Simulation summary

Formula  Space group  System  Functional  Remark  Result  observed
tetragonal PbTiO3  P4mm  Rh on Ti's site  G₀W₀@r2SCAN + r2SCAN relaxation energies  less sure for a partly filled d or f shell; a charge may not be stable; a lower state may be missing; the host's gap is unsure; not converged with the cell's size; not checked against measurements  transition level above valence band (-2/-3) 3.19 eV  -
wurtzite aluminum nitride  -  nitrogen vacancy neighboring germanium incorporated on the aluminum sublattice, net magnetization 1 μB (q = -1), 0 μB (q = -2), metastable geometry for q = -1  r²SCAN  one charge is never the lowest (negative U); this method missed its lab check  transition level above valence band (-1/-2) 3.64 eV; transition level below conduction band (-1/-2) 1.27 eV  -
an extra Ni atom in amorphous sp²-bonded BN  -  mean over cells' lowest sites  DD-PBE0 on r2SCAN geometries  not checked against measurements; the glass is a bond-switching model  transition level above valence band (+2/+1) 1.19 eV; transition level above valence band (+1/0) 2.66 eV  -
rhombohedral antimony tritelluride  -  platinum incorporated on the antimony sublattice  HSE06  an unsure finite-size correction; spin-orbit coupling matters here, and is left out; less sure for a partly filled d or f shell; a lower state may be missing; a charge may not be stable; this method missed its lab check  transition level above valence band (+1/-1) 0.11 eV; transition level below conduction band (+1/-1) 0.37 eV  -
zinc-blende ZnSe  F-43m  P on Se's site, in its lowest form at each charge  HSE06  not checked against measurements  transition level above valence band (0/-1) 0.36 eV; pressure coefficient of the transition level's height above the valence band (0/-1) -9 meV/GPa; pressure coefficient of the transition level's depth below the conduction band (0/-1) 81 meV/GPa  ZnSe (F-43m): defect level above the valence band = 700 meV (for P, acceptor)
Si adatom on freestanding monolayer 1T-HfS<sub>2</sub>  -  -  HSE06  the carrier is lower when delocalised; such values missed their lab check  transition level above valence band (0/-1) 2.34 eV; transition level below conduction band (0/-1) -0.15 eV; transition level relative to the vacuum level (0/-1) -4.72 eV  -
anatase (titania)  -  cobalt incorporated on the titanium sublattice, total spin moment of 4 μB in the -1 charge state and 3 μB in the -2 charge state  HISS  this method missed its lab check  transition level above valence band (-1/-2) 2.66 eV; transition level below conduction band (-1/-2) 1.80 eV  -
2H-molybdenum ditelluride  -  erbium incorporated on the molybdenum sublattice  HSE06  the carriers may be the host's own; not checked against measurements; 4f levels left out  transition level above valence band (0/-1) 0.40 eV; transition level below conduction band (0/-1) 0.81 eV; transition level above valence band (-1/-2) 0.74 eV; transition level below conduction band (-1/-2) 0.47 eV  -
ordered Hf<sub>0.5</sub>Zr<sub>0.5</sub>O<sub>2</sub>  Pc  nitrogen at an interstitial site, net magnetization 1 μB (q = +4), 0 μB (q = +3), metastable geometry for q = +3  HSE06  one charge is never the lowest (negative U); an unsure charge correction; the host itself traps this carrier about as well  transition level above valence band (+4/+3) 0.62 eV; transition level below conduction band (+4/+3) 4.99 eV  -
cubic ordered Mg<sub>0.75</sub>Cd<sub>0.25</sub>Te  P-43m  iron incorporated on the magnesium sublattice, chemically ordered alloy  r2SCAN+rVV10 with HSE06 band edges  spin-orbit coupling matters here, and is left out; less sure for a partly filled d or f shell; the host's gap may be too narrow; this method missed its lab check  transition level above valence band (+1/0) 0.83 eV; transition level below conduction band (+1/0) 1.92 eV; transition level above valence band (0/-1) 2.33 eV; transition level below conduction band (0/-1) 0.43 eV  -
zinc-blende GaP  F-43m  Ta on Ga's site, in its lowest form at each charge  DD-r2SCAN  not checked against measurements  transition level above valence band (+1/0) 0.77 eV; pressure coefficient of the transition level's height above the valence band (+1/0) -8 meV/GPa; pressure coefficient of the transition level's depth below the conduction band (+1/0) -10 meV/GPa  -
interstitial Ni atom in organosilicate glass (SiCOH) with 25% CH<sub>2</sub> bridges  -  mean over the most stable site of each cell  DD-PBE0 on r2SCAN geometries  not checked against measurements; the glass is a bond-switching model  transition level above valence band (+2/+1) 2.64 eV; transition level above valence band (+1/-1) 5.54 eV  -
cubic ordered ZnSe<sub>0.25</sub>S<sub>0.75</sub>  P-43m  iron at an interstitial site, chemically ordered alloy  r2SCAN with HSE06 band edges  a lower state may be missing; less sure for a partly filled d or f shell; the host's gap may be too narrow  transition level above valence band (+2/+1) 1.14 eV; transition level below conduction band (+2/+1) 1.90 eV; transition level above valence band (+1/0) 2.48 eV; transition level below conduction band (+1/0) 0.55 eV  -
YAG (Y3Al5O12)  Ia-3d  interstitial Cl  DD-RSH-CAM  a lower state may be missing; an unsure finite-size correction; the carriers may be the host's own; a charge may not be stable; the host's gap may be too wide; this method missed its lab check  transition level above valence band (+5/+3) 1.12 eV; transition level below conduction band (+5/+3) 6.96 eV  -
alpha-Al2O3  R-3c  Ge on Al's site next to a vacancy of O, net spin 1 μB at charge -2 and 0 μB at charge -3  HSE06  the same atoms are lower as another defect  transition level above valence band (-2/-3) 7.00 eV; transition level below conduction band (-2/-3) 1.11 eV  -
cubic ordered Ga<sub>0.25</sub>Al<sub>0.75</sub>P  P-43m  carbon at an interstitial site, chemically ordered alloy  HSE06  a lower state may be missing; a charge may not be stable; this method missed its lab check  transition level above valence band (+2/+1) 0.19 eV; transition level below conduction band (+2/+1) 2.11 eV; transition level above valence band (-1/-2) 2.03 eV; transition level below conduction band (-1/-2) 0.28 eV  -
orthorhombic antimony(III) selenide  Pnma  hafnium incorporated on the antimony sublattice, 4c site, 5-fold coordinated by selenium, average site–Se distance 2.84 Å  DD-RSH-CAM  spin-orbit coupling matters here, and is left out; less sure for a partly filled d or f shell; this method missed its lab check  transition level above valence band (+1/-1) 1.21 eV; transition level below conduction band (+1/-1) 0.16 eV  -
zinc-blende cadmium telluride  -  fluorine incorporated on the tellurium sublattice, lowest formation energy configuration for each q  HSE06  not checked against measurements  transition level above valence band (+1/-1) 1.47 eV; pressure coefficient of the transition level's height above the valence band (+1/-1) -125 meV/GPa; pressure coefficient of the transition level's depth below the conduction band (+1/-1) 211 meV/GPa  -
rhombohedral barium titanium oxide  -  manganese incorporated on the titanium sublattice  HSE06  less sure for a partly filled d or f shell; the carriers may be the host's own; a charge may not be stable; the host's gap is unsure; this method missed its lab check  transition level above valence band (-2/-3) 3.54 eV; transition level below conduction band (-2/-3) 0.62 eV  -
tetragonal rutile stannic oxide  -  interstitial oxygen, total spin moment of 1 μB in the +1 charge state and 0 μB in the 0 charge state  r²SCAN  one charge would lose its carrier to a band; this method missed its lab check  transition level above valence band (+1/0) -0.01 eV; transition level below conduction band (+1/0) 1.79 eV  -
monoclinic BiSbTe<sub>3</sub>  P2/m  aluminum at an interstitial site, chemically ordered alloy  DD-RSH-CAM  an unsure finite-size correction; a lower state may be missing; spin-orbit coupling matters here, and is left out; a charge may not be stable; this method missed its lab check  transition level above valence band (+3/+1) 0.23 eV; transition level below conduction band (+3/+1) 0.24 eV  -
Pb2ZrTiO6  R3m  Nb on Pb's site, on the 3a site with 9 O neighbours at a mean 2.77 Å  DD-RSH-CAM  less sure for a partly filled d or f shell  transition level above valence band (0/-1) 4.02 eV; transition level below conduction band (0/-1) 0.39 eV  -
3C-silicon carbide  -  interstitial silicon, total spin moment of 1 μB in the +3 charge state and 2 μB in the +2 charge state  HISS  the spin is unsure; depends on the cell's size; this method missed its lab check  transition level above valence band (+3/+2) 2.22 eV; transition level below conduction band (+3/+2) 0.53 eV  -
monoclinic hafnium dioxide  P2<sub>1</sub>/c  oxygen vacancy neighboring barium incorporated on the hafnium sublattice, 3-fold Hf-coordinated O site, mean distance 2.08 Å, total magnetic moment 0 μB for q = 0 and 1 μB for q = -1  HISS  this method missed its lab check  transition level above valence band (0/-1) 5.34 eV; transition level below conduction band (0/-1) 1.24 eV  -